Computed values

With MACE-MPA-0 (machine-learned potential), we obtain for BaGeP2 (space group I-42d) a bulk modulus of 51 GPa.

Calculations on NiIr₂ScB (space group P4/mmm) with HISS yield an average DOS within approximately ±0.4 eV of the Fermi level of 0.150 states/eV per atom.

With DFT-PBEsol, we obtain for InCdRbI₆ (space group P312) a volume of 44.6 Å3/atom.

With DFT-HSE06, we obtain for a neutral Zn vacancy (site 3 of 4) in CdZn2Se2Te (space group Cm) (36-atom cell) (remark: doubtful: the run may have ended in a false, metastable or unconverged electronic or spin state) a computed largest energy gap near the Fermi level of 1.772 eV and a computed highest occupied to lowest unoccupied eigenvalue gap of 0.000 eV.

Calculations on MoHf₂Si₂ (space group P4/mbm) with DFT-r2SCAN yield an average DOS within approximately ±0.4 eV of the Fermi level of 0.324 states/eV per atom, a G_VRH of 118.7 GPa, a Hill Young's modulus EH of 292.7 GPa, an elastic constant C11 of 327.4 GPa, an elastic constant C12 of 137.5 GPa and an elastic constant C13 of 111.6 GPa.

With HSE06+D3(BJ), we obtain for an atomically thin sheet of CrTa₂S₆ (space group C2/m) (1-layer slab) an average DOS within approximately ±0.2 eV of the Fermi level of 0.223 states/eV per atom, a near-EF spin polarization of -44.12 % and a maximum local spin moment of 2.820 μB.

Calculations on MoTi₅(001) surface (space group P1̄) (film thickness 6.6 Å) with WC (remark: doubtful: it includes the strain energy of another functional's geometry) yield a γ_surf of 2.09 J m⁻².

Calculations on Au₄Cu₅Ti (space group C2/m) with MACE-MPA-0 (machine-learned potential) yield a bulk modulus of 134 GPa.

Calculations on CuSO4 (space group P21/m) with HSE06+D3(BJ) (remark: not the ground state) yield a magnetization M of 0.17 μB per atom.

Calculations on the (100) surface of B5As3Sb2 (space group C2) (15.7 Å film) with r2SCAN+D3(BJ) yield an EA of 4.98 eV.

With DFT-r2SCAN, we obtain for SnNiHf₄(101) surface (space group P4/mcc) (film thickness 6.3 Å) an average nearest-neighbour interatomic distance of 2.663 Å, a slab thickness between the outermost nuclei of 5.159 Å and a minimum distance between any two atoms of 2.540 Å.

Calculations on a neutral tellurium vacancy defect in Cd₂Mg₂S₃Te (space group Cmmm) (32-atom cell, chemical potentials of the pure elements) with DFT-r2SCAN yield a formation energy of 1.44 eV.

Calculations on a neutral tantalum vacancy defect in TaTi₂ZrGe₂ (space group P4mm) (supercell of 24 atoms) with DFT-PBEsol yield an average DOS within approximately ±0.4 eV of the Fermi level of 0.797 states/eV per atom.

Calculations on a neutral selenium vacancy defect (site 2 of 2) in VSe₂ (space group P6₃/mmc) (supercell of 36 atoms) with r2SCAN+D3(BJ) yield an average DOS within approximately ±0.4 eV of the Fermi level of 0.418 states/eV per atom, a near-EF spin polarization of 43.84 %, a net spin magnetisation per cell of 14.29 μB and a maximum local spin moment of 1.736 μB.

Calculations on an indium-for-manganese substitution in a sheet of HMnCl₃ (1 out of 6) with DFT (LDA) (remark: not the ground state; doubtful) yield an ionisation energy of 5.72 eV.

Calculations on Al₃Cu₂Ni₂ (space group R3m) with DFT-PBEsol yield an average DOS within approximately ±0.2 eV of the Fermi level of 0.536 states/eV per atom, a G_VRH of 57.86 GPa, a Hill Young's modulus EH of 152.0 GPa, an elastic constant C11 of 201.0 GPa, an elastic constant C12 of 101.0 GPa and an elastic constant C13 of 87.86 GPa.

Calculations on Al₂GaAs₃(010) surface (space group Pmn2₁) (film thickness 12.1 Å) with DFT-PBEsol yield a γ_surf of 0.80 J m⁻².

With DFT-r2SCAN, we obtain for CoRuMg₂Sb₂ (space group C2/c) an average DOS within approximately ±0.4 eV of the Fermi level of 0.487 states/eV per atom, a near-EF spin polarization of 2.93 % and a maximum local spin moment of 0.832 μB.

With DFT-HSE06, we obtain for double perovskite RhLa₂MgO₆(010) surface (film thickness 11.2 Å) a computed bandgap of 1.42 eV.

With DFT-HSE06, we obtain for an arsenic-for-titanium substitution in PtTi₃ (space group Pm3̄n) (1 out of 24) an average DOS within approximately ±0.4 eV of the Fermi level of 0.764 states/eV per atom.

With DFT-HSE06, we obtain for the (001) surface of SrPtH4 (space group Immm) (7.0 Å film) an ionisation energy of 6.81 eV.

With DFT-HSE06, we obtain for LaYSbBi (space group R3m) an elastic constant C33 of 86.88 GPa, an elastic constant C44 of 46.91 GPa and a Poisson's ratio (Voigt–Reuss–Hill average) of 0.253.

Calculations on a titanium-for-vanadium substitution in NiPtMoV (space group Pmmm) (1 out of 8) with DFT-PBEsol yield an energy of substitution of -0.58 eV.

Calculations on a neutral Ti vacancy in Ti3IrRhIn3 (space group P-6) (24-atom cell) with DFT-PBEsol yield an average DOS within approximately ±0.4 eV of the Fermi level of 0.642 states/eV per atom.

With MS2, we obtain for Rb8SiGeO8 (space group P1) a computed bandgap of 2.88 eV.

With DFT-HSE06, we obtain for Ru₄Mo₃W(112̄0) surface (space group P6̄m2) (film thickness 4.1 Å) an average DOS within approximately ±0.2 eV of the Fermi level of 0.651 states/eV per atom.

Calculations on Si substituting for As (site 3 of 6) in GaAl3B2As6 (space group P3m1) (1 in 24) with DSH (remark: doubtful) yield a net spin magnetisation per cell of 0.000 μB and a maximum local spin moment of 0.000 μB.

With r2SCAN+SOC, we obtain for Hf3Ge (space group P1) an average DOS within approximately ±0.4 eV of the Fermi level of 0.793 states/eV per atom.

With HSEsol, we obtain for Ga₃AlInBP₆ (space group Cm) (remark: doubtful: it includes the strain energy of another functional's geometry) a mixing energy relative to InGa₄BP₆ and InAl₄BP₆ in the Cm structure of -0.422 meV/atom.

With DFT (LDA), we obtain for In₂IrLa(001) surface (space group Cmcm) (film thickness 16.3 Å) a work function of 4.11 eV.

Calculations on an aluminum-for-gallium substitution in GaNiPd (space group P4/nmm) (1 out of 8) with BEEF-vdW yield an energy of substitution of -0.44 eV.

With DFT-HSE06, we obtain for a tantalum-for-niobium substitution in A15 IrNb₃ (1 out of 24) an average DOS within approximately ±0.4 eV of the Fermi level of 0.493 states/eV per atom.